DFT results

Within SOGGA, an antimony substitutional (SbTe) in Te in #221 (substitution level 1/64) is found to have a density of states N(E) averaged over approximately E_F ± 0.4 eV of 0.568 states/eV per atom.
Substitutional germanium on the molybdenum site (GeMo) in gamma-MoC (substitution level 1/18) was studied in MS-PBEl, where its density of states N(E) averaged over approximately E_F ± 0.4 eV equals 0.286 states/eV per atom.
NbNiTe5 in Cmcm was studied in r2SCAN meta-GGA, where its density of states N(E) averaged over approximately E_F ± 0.4 eV equals 0.323 states/eV per atom.
TiV5S6 in #162 was studied in r2SCAN meta-GGA, where its density of states N(E) averaged over approximately E_F ± 0.4 eV equals 0.768 states/eV per atom.
Within DFT (PBEsol), a neutral Y-on-V antisite in Y2VIr3 in R-3m (24-atom cell) is found to have a density of states N(E) averaged over approximately E_F ± 0.4 eV of 0.561 states/eV per atom.
Y8PtSe3S4 in R-3m was studied in HSEsol, where its density of states N(E) averaged over approximately E_F ± 0.4 eV equals 0.387 states/eV per atom.
Within TPSS, substitutional selenium on the cobalt site (SeCo) in delafossite PtCoO2 (substitution level 1/7) is found to have a density of states N(E) averaged over approximately E_F ± 0.4 eV of 0.450 states/eV per atom.
Within r2SCAN meta-GGA, substitutional iron on the manganese site (FeMn) in MnZnGa2 in #123 (substitution level 1/8) is found to have a density of states N(E) averaged over approximately E_F ± 0.4 eV of 0.262 states/eV per atom, a spin polarization near the Fermi level of 10.32 %, a total magnetization of the cell of 0.385 Bohr magnetons and a largest atomic spin magnetic moment of 3.376 Bohr magnetons.
P substituting for Si (site 8 of 8) in Si4CGe3 in Pmm2 (6.25% P) was studied in AM05, where its density of states N(E) averaged over approximately E_F ± 0.4 eV equals 0.134 states/eV per atom.
Within r2SCAN+D3(BJ), Nb substituting for Sb (site 2 of 4) in Sb8Te3 in R-3m (4.17% Nb) is found to have a density of states N(E) averaged over approximately E_F ± 0.4 eV of 0.296 states/eV per atom.
Within DFT-LDA, substitutional arsenic on the germanium site (AsGe) (site 5 of 8) in ordered Sn0.1875Si0.3125Ge0.5 in #160 (substitution level 1/24) is found to have a density of states N(E) averaged over approximately E_F ± 0.4 eV of 0.151 states/eV per atom.
Substitutional magnesium on the silver site (MgAg) in AgCu8 in #139 (substitution level 1/5) was studied in mBEEF, where its density of states N(E) averaged over approximately E_F ± 0.4 eV equals 0.280 states/eV per atom.
Ir5In2Sn5 in #107 was studied in HSE06 hybrid DFT (remark: doubtful: the average over energy may be far from the value at the Fermi level itself, and can even change the other way), where its density of states N(E) averaged over approximately E_F ± 0.4 eV equals 0.334 states/eV per atom.
Neutral antisite magnesium on the yttrium sublattice (MgY) in MgYSc2O in #123 (30-atom supercell) was studied in r2SCAN meta-GGA, where its density of states N(E) averaged over approximately E_F ± 0.4 eV equals 0.692 states/eV per atom.
Within HSE06 hybrid DFT, a neutral interstitial oxygen atom (O_i) in L12 CrNi3 (32-atom supercell) is found to have a density of states N(E) averaged over approximately E_F ± 0.4 eV of 0.403 states/eV per atom, a spin polarization near the Fermi level of 80.05 %, a total magnetization of the cell of 24.21 Bohr magnetons and a largest atomic spin magnetic moment of 3.303 Bohr magnetons.
Substitutional chlorine on the selenium site (ClSe) in Ta2Se in #129 (substitution level 1/8) was studied in r2SCAN+D3(BJ), where its density of states N(E) averaged over approximately E_F ± 0.4 eV equals 0.597 states/eV per atom.
Sn substituting for In (site 2 of 6) in In6GaN2As5 in Cm (1 in 18) was studied in r2SCAN+rVV10, where its density of states N(E) averaged over approximately E_F ± 0.4 eV equals 0.082 states/eV per atom.
Substitutional copper on the magnesium site (CuMg) in ordered CaMg0.5Zn1.5 in #194 (substitution level 1/6) was studied in HSE06 hybrid DFT, where its density of states N(E) averaged over approximately E_F ± 0.4 eV equals 0.440 states/eV per atom.
Neutral antisite copper on the arsenic sublattice (CuAs) (next to 3 Cu) in Sr2NiCuAs2 in #187 (24-atom supercell) was studied in BEEF-vdW (remark: doubtful), where its density of states N(E) averaged over approximately E_F ± 0.4 eV equals 0.403 states/eV per atom.
Within DFT-LDA, neutral antisite aluminum on the nickel sublattice (AlNi) in Rh3NiAl4 in #123 (32-atom supercell) is found to have a density of states N(E) averaged over approximately E_F ± 0.4 eV of 0.336 states/eV per atom.
Within HSE12s, LaRuGeSi2 in #107 is found to have a density of states N(E) averaged over approximately E_F ± 0.4 eV of 0.296 states/eV per atom.
Neutral antisite iron on the platinum sublattice (FePt) (next to 4 Fe and 8 Pt) in Fe4Pt5Ni4 in #2 (26-atom supercell) was studied in DFT (PBEsol), where its density of states N(E) averaged over approximately E_F ± 0.4 eV equals 1.017 states/eV per atom, its spin polarization near the Fermi level equals -45.63 %, its total magnetization of the cell equals 34.03 Bohr magnetons and its largest atomic spin magnetic moment equals 2.913 Bohr magnetons.
Substitutional indium on the silver site (InAg) in SrAg3Al2 in #191 (substitution level 1/18) was studied in HSE06 hybrid DFT, where its density of states N(E) averaged over approximately E_F ± 0.4 eV equals 0.373 states/eV per atom.
Within OFR2, TaNi6Ga in P4/mmm is found to have a density of states N(E) averaged over approximately E_F ± 0.4 eV of 0.441 states/eV per atom.
Within rev-vdW-DF2, a neutral In interstitial in SrIn5 in F-43m (24-atom cell) is found to have a density of states N(E) averaged over approximately E_F ± 0.4 eV of 0.488 states/eV per atom.
Within optPBE-vdW, substitutional molybdenum on the tungsten site (MoW) (site 2 of 2) in ordered Ta0.5Nb0.5WSe4 in #156 (substitution level 1/8) (remark: doubtful: the cells may differ in a second way, such as a distortion that only some of them made, so their differences needn't come from the stated change) is found to have a density of states N(E) averaged over approximately E_F ± 0.4 eV of 0.382 states/eV per atom.
SrGa2Al in #62 was studied in HSE06 hybrid DFT, where its density of states N(E) averaged over approximately E_F ± 0.4 eV equals 0.249 states/eV per atom.
MnFe4Pt2Ni3 in #99 was studied in r2SCAN meta-GGA, where its density of states N(E) averaged over approximately E_F ± 0.4 eV equals 0.666 states/eV per atom, its spin polarization near the Fermi level equals -57.67 % and its largest atomic spin magnetic moment equals 3.715 Bohr magnetons.
Within r2SCAN+D3(BJ)-ATM, InSbTe3 in #8 is found to have a density of states N(E) averaged over approximately E_F ± 0.4 eV of 0.145 states/eV per atom.
Ag2Al in #189 was studied in HISS, where its density of states N(E) averaged over approximately E_F ± 0.4 eV equals 0.227 states/eV per atom.
Within r2SCAN meta-GGA, N substituting for O in anti-CdI2-type Ti2O in P-3m1 (5.56% N) is found to have a density of states N(E) averaged over approximately E_F ± 0.4 eV of 0.362 states/eV per atom.
Nb6NiCu in #139 was studied in DFT (PBEsol), where its density of states N(E) averaged over approximately E_F ± 0.4 eV equals 0.976 states/eV per atom.